GGA-PBEsol run on LaRu2FeO6 (R3), +2.4% biaxial strain in the (0001) plane finished: near-Fermi-level density of states (DOS, window half-width ≈ 0.2 eV) = 0.599 states/eV per atom, spin polarisation of the electronic states near the Fermi level = 52.55 %, maximum site-projected spin moment = 3.618 μ_B
DFT-LDA run on AsSb2Te4 (R-3m, No. 166) finished: near-Fermi-level density of states (DOS, window half-width ≈ 0.2 eV) = 0.524 states/eV per atom
r²SCAN run on B1 cerium nitride, -0.5% (111) biaxial strain (remark: doubtful) finished: near-Fermi-level density of states (DOS, window half-width ≈ 0.2 eV) = 1.159 states/eV per atom
HLE17 run on Re2MoTe6 (rhenium molybdenum telluride) (C2/m, No. 12), under an applied pressure of 6 GPa finished: near-Fermi-level density of states (DOS, window half-width ≈ 0.2 eV) = 0.564 states/eV per atom